Task: estimate the rev-vdW-DF2 result for atomic H surface species on the Si-terminated (110) face of Mo₅Si₃ (remark: this method missed its lab check).
Answer: formation energy (against H2(g)) -0.54 eV

Task: estimate the r2SCAN meta-GGA result for interstitial O in amorphous InGaZnO4 (charge -1, with O bonded to Ga at 1.88 Å, Zn at 1.92 Å, In at 2.18 Å) (remark: a learned potential made the glass).
Answer: Bader charge of that O -1.08 e

Q: What does r2SCAN+rVV10 give for PhSH adsorbed on TiN(111), with a full layer of NH in the places of the next N (adsorbed without dissociation, 1.08/nm²) (remark: an idealized termination)?
A: The shortest nonbonded distance from adsorbate H to surface H is 1.96 Å, the largest change in S-C bond length on adsorption is 0.021 Å and the largest change in S-H bond length on adsorption is 0.014 Å.

Q: What does a collision-limit estimate on r2SCAN-D4//PBE0-D3(BJ) give for the gas-phase reaction Rh(iPr-amd)(CO)2 → Rh(CO)2 + iPr-amd (iPr-amd: N,N'-diisopropylacetamidinato) (remark: not checked against measurements)?
A: The log10 of an upper bound on the high-pressure rate constant in s⁻¹ (200 °C) is -21.3, the log10 of an upper bound on the high-pressure rate constant in s⁻¹ (300 °C) is -13.8 and the log10 of an upper bound on the high-pressure rate constant in s⁻¹ (400 °C) is -8.6.